- HfO2/GaN(0001) interface, Hf atom (bonded to 5 O at 1.90 to 2.23 Å and 1 Ga at 2.96 Å; 1.9 Å from the defect's centre; 1.9 Å into the amorphous HfO2 from the interface at the Ga face (0001) of GaN) at an O vacancy (charge 0; 2.5 Å into the amorphous HfO2 from the interface at the Ga face (0001) of GaN) in a stack: PBEsol ΔSCF on HSE06 geometries (remark: atoms' shifts narrowly missed their lab check; one small model of the interface; atoms move off their sites; the frozen core made Hf's shifts 21% too large in test molecules) Hf 4f core-level shift with respect to the mean binding energy in the interior of a-HfO2 without the defect -0.31 eV, Hf 4f ΔBE (initial-state part, ref. mean BE inside a-HfO2 without the defect) -0.14 eV, Hf 4f CLS, screening part (ref. mean line inside defect-free a-HfO2) -0.17 eV
- amorphous HfO2 on amorphous SiO2, Hf atom (bonded to 8 O at 2.10 to 2.42 Å; 4.6 Å from the defect's centre; 2.0 Å into the amorphous HfO2 from the interface) at interstitial O (charge +2; 5.4 Å into the amorphous HfO2 from the interface) in a stack: r²SCAN ΔSCF on HSE06 geometries (remark: atoms' shifts narrowly missed their lab check; one small model of the interface; includes a wider rearrangement of the stack; the frozen core made Hf's shifts 21% too large in test molecules) Hf 4f chemical shift relative to the same atom in the absence of the defect 0.12 eV
- amorphous HfO2 between Ti3AlC(001) electrodes, Hf atom (bonded to 7 O at 2.02 to 2.55 Å and 1 Cl at 2.63 Å; bonded to the added Cl; 3.1 Å into the amorphous HfO2 from the electrode's outer plane) at Cl on O's site (1.9 Å into the amorphous HfO2 from the electrode's outer plane) in a stack: r²SCAN ΔSCF (remark: atoms' shifts narrowly missed their lab check; one small model of the interface; the stack's own moments are left out; without the defect, a final state screened by an electron from the metal, up to 1 eV under the poorly screened one; a final state screened by an electron from the metal, up to 1 eV under the poorly screened one; the frozen core made Hf's shifts 21% too large in test molecules) Hf 4f chemical shift relative to the same atom in the absence of the defect 0.21 eV
- monoclinic hafnium oxide in P21/c, F_{O}-S_{O}, charge -1, on the O site with 3 Hf at 2.04 to 2.14 Å, atom: Hf with 5 O at 2.12 to 2.21 Å, 1 F at 2.36 Å and 1 S at 2.36 Å, 2.2 Å from the defect: PBEsol ΔSCF on r²SCAN geometries (remark: such values missed their lab check, which had only other elements; the frozen core may make Hf's shifts 10 to 20% too large; less sure, as charge may have moved towards the hole) ΔEB(Hf 4f) relative to the perfect crystal -1.37 eV
- amorphous HfO2 on amorphous In2O3, Hf atom (bonded to 5 O at 1.95 to 2.50 Å and 1 N at 2.22 Å; bonded to the added N; 1.0 Å into the amorphous HfO2 from the interface) at an O vacancy with added NH (charge +5; spin moment 1 μB; 1.3 Å into the amorphous In2O3 from the interface) in a stack: HSE06 ΔSCF (remark: atoms' shifts narrowly missed their lab check; one small model of the interface; the mean of any spin-split line; includes a wider rearrangement of the stack; atoms move off their sites; the passivant doesn't stay bonded at the defect; the frozen core made Hf's shifts 21% too large in test molecules) Hf 4f core-level shift with respect to the mean binding energy in the interior of a-HfO2 without the defect 1.07 eV
- HfO2/SiO2 on a (110)-oriented silicon substrate, Hf atom (bonded to 6 O at 2.03 to 2.27 Å; 2.2 Å from the defect's centre; 3.2 Å into the amorphous HfO2 from the SiO2/HfO2 interface nearest the channel's upper face) at an O vacancy (charge +2; 2.9 Å into the amorphous HfO2 from the SiO2/HfO2 interface nearest the channel's upper face) in a stack: HSE06 ΔSCF (remark: atoms' shifts narrowly missed their lab check; one small model of the interface; atoms move off their sites; the defect has rebonded away from its first site; a final state kept from drawing electrons into an empty level; the frozen core made Hf's shifts 21% too large in test molecules) Hf 4f core-level shift with respect to the mean binding energy in the interior of a-HfO2 without the defect 0.68 eV
- amorphous HfO2 film on amorphous Al2O3, Hf atom (bonded to 6 O at 2.02 to 2.41 Å; 2.2 Å from the defect's centre; 3.6 Å into the amorphous HfO2 from the interface) at an O vacancy (charge 0; 5.1 Å into the amorphous HfO2 from the interface) in a stack: r²SCAN ΔSCF on HSE06 geometries (remark: atoms' shifts narrowly missed their lab check; one small model of the interface; the frozen core made Hf's shifts 21% too large in test molecules) Hf 4f chemical shift relative to the same atom in the absence of the defect -0.45 eV
- orthorhombic-phase Hf0.5Zr0.5O2 with TiN(111) top and bottom electrodes, Hf atom (bonded to 5 O at 2.01 to 2.20 Å and 1 Ti at 3.43 Å; 2.5 Å from the defect's centre; 2.8 Å into the orthorhombic Hf0.5Zr0.5O2 from the electrode's outer plane that the polarization points away from) at an O vacancy (1.4 Å outside the electrode's outer plane that the polarization points away from) in a stack: LAK ΔSCF on r²SCAN geometries (remark: atoms' shifts narrowly missed their lab check; one small model of the interface; the stack's own moments are left out; without the defect, a final state screened by an electron from the metal, up to 1 eV under the poorly screened one; a final state screened by an electron from the metal, up to 1 eV under the poorly screened one; the frozen core made Hf's shifts 21% too large in test molecules) Hf 4f chemical shift relative to the same atom in the absence of the defect -0.33 eV
- amorphous Hf0.5Zr0.5O2 film on amorphous SiO2, Hf atom (bonded to 6 O at 1.97 to 2.17 Å; 4.0 Å from the defect's centre; 3.3 Å into the amorphous Hf0.5Zr0.5O2 from the interface) at interstitial H (charge -1; 3.0 Å into the amorphous Hf0.5Zr0.5O2 from the interface) in a stack: PBEsol ΔSCF on HSE06 geometries (remark: atoms' shifts narrowly missed their lab check; one small model of the interface; the frozen core made Hf's shifts 21% too large in test molecules) Hf 4f chemical shift relative to the same atom in the absence of the defect -0.09 eV, Hf 4f binding-energy shift excluding final-state screening, vs. the same atom with no defect -0.10 eV, final-state relaxation contribution to the Hf 4f BE shift vs. the same atom with no defect 0.01 eV
- hexagonal lanthanum oxide, Hf_{La}-O_{i}, charge -1, atom: Hf with 5 O at 1.95 to 2.20 Å, part of the defect: r²SCAN ΔSCF (remark: such values missed their lab check, which had only other elements; the frozen core may make Hf's shifts 10 to 20% too large) Hf 4f BE shift referenced to the hafnium-on-lanthanum defect with charge +1 -0.73 eV, initial-state component of the Hf 4f XPS chemical shift, referenced to hafnium substituting for lanthanum in the +1 charge state -0.80 eV, final-state screening term in ΔEB(Hf 4f) relative to Hf_La(q = +1) 0.07 eV
- amorphous HfO2 film on amorphous InGa3Zn2O8, Hf atom (bonded to 6 O at 2.02 to 2.32 Å and 2 F at 2.14 to 2.50 Å; bonded to the added F; 0.2 Å into the amorphous HfO2 from the interface) at an O vacancy with added 2 F (charge 0; 0.2 Å into the amorphous HfO2 from the interface) in a stack: r²SCAN ΔSCF on HSE06 geometries (remark: atoms' shifts narrowly missed their lab check; one small model of the interface; includes a wider rearrangement of the stack; a lower structure may be missing; the frozen core made Hf's shifts 21% too large in test molecules) Hf 4f chemical shift relative to the same atom in the absence of the defect 0.46 eV
- a-HfO2 on monolayer MoS2, Hf atom (bonded to 5 O at 1.94 to 2.55 Å and 1 S at 2.92 Å; 2.0 Å from the defect's centre; 1.4 Å into the amorphous HfO2 from the interface) at an O dangling bond (backed by two Hf) (charge -1; 1.2 Å into the amorphous HfO2 from the interface) in a stack: PBEsol ΔSCF on HSE06+D3(BJ) geometries (remark: atoms' shifts narrowly missed their lab check; one small model of the interface; the frozen core made Hf's shifts 21% too large in test molecules) Hf 4f core-level shift with respect to the mean binding energy in the interior of a-HfO2 without the defect -0.80 eV, Hf 4f ΔBE (initial-state part, ref. mean BE inside a-HfO2 without the defect) -0.76 eV, Hf 4f CLS, screening part (ref. mean line inside defect-free a-HfO2) -0.04 eV
- amorphous HfO2 on amorphous In3GaZn2O8, Hf atom (bonded to 7 O at 2.03 to 2.30 Å; bonded to the added O; 3.2 Å into the amorphous HfO2 from the interface) at interstitial O (charge -2; 2.7 Å into the amorphous HfO2 from the interface) in a stack: HSE06 ΔSCF (remark: atoms' shifts narrowly missed their lab check; one small model of the interface; includes a wider rearrangement of the stack; atoms move off their sites; the frozen core made Hf's shifts 21% too large in test molecules) Hf 4f core-level shift with respect to the mean binding energy in the interior of a-HfO2 without the defect -0.23 eV
- Mo(110)/monoclinic HfO2(010)/Mo(110) stack, Hf atom (bonded to 6 O at 2.10 to 2.29 Å and 1 N at 2.20 Å; bonded to the added N; 2.9 Å into the monoclinic HfO2(010) from the electrode's outer plane) at N on O's site (1.4 Å outside the electrode's outer plane) in a stack: r²SCAN ΔSCF (remark: atoms' shifts narrowly missed their lab check; one small model of the interface; without the defect, a final state screened by an electron from the metal, up to 1 eV under the poorly screened one; a final state screened by an electron from the metal, up to 1 eV under the poorly screened one; the frozen core made Hf's shifts 21% too large in test molecules) Hf 4f chemical shift relative to the same atom in the absence of the defect -0.27 eV
- a-HfO2 on monolayer WS2, Hf atom (bonded to 5 O at 1.92 to 2.17 Å; 2.3 Å from the defect's centre; 6.7 Å into the amorphous HfO2 from the interface) at an O vacancy (charge 0; 5.2 Å into the amorphous HfO2 from the interface) in a stack: PBEsol ΔSCF on HSE06+D3(BJ) geometries (remark: atoms' shifts narrowly missed their lab check; one small model of the interface; the frozen core made Hf's shifts 21% too large in test molecules) Hf 4f core-level shift with respect to the mean binding energy in the interior of a-HfO2 without the defect -0.43 eV, Hf 4f ΔBE (initial-state part, ref. mean BE inside a-HfO2 without the defect) -0.17 eV, Hf 4f CLS, screening part (ref. mean line inside defect-free a-HfO2) -0.26 eV
- monoclinic zirconia, Hf_{Zr}-Mg_{Zr}, charge -2, atom: Hf with 7 O at 2.08 to 2.27 Å, part of the defect: HSE06 ΔSCF on r²SCAN geometries (remark: such values missed their lab check, which had only other elements; the frozen core may make Hf's shifts 10 to 20% too large) Hf 4f BE shift referenced to the hafnium-on-zirconium defect with charge 0 -0.38 eV
- a-HfO2 on monolayer WSe2, Hf atom (bonded to 5 O at 2.03 to 2.13 Å; 2.0 Å from the defect's centre; 2.3 Å into the amorphous HfO2 from the interface) at an O vacancy (charge 0; 1.5 Å into the amorphous HfO2 from the interface) in a stack: HSE06 ΔSCF on HSE06+D3(BJ) geometries (remark: atoms' shifts narrowly missed their lab check; one small model of the interface; the frozen core made Hf's shifts 21% too large in test molecules) Hf 4f chemical shift relative to the same atom in the absence of the defect -0.55 eV
- HfZrO4 in Pc, Pt on Hf's site, polar orthorhombic phase, Hf and Zr in alternate (001) planes, charge -4, atom: Hf with 7 O at 2.10 to 2.38 Å and 1 Pt at 2.61 Å, 2.6 Å from the defect: HSE06 ΔSCF on r²SCAN geometries (remark: such values missed their lab check, which had only other elements; the frozen core may make Hf's shifts 10 to 20% too large) ΔEB(Hf 4f) relative to the perfect crystal -0.89 eV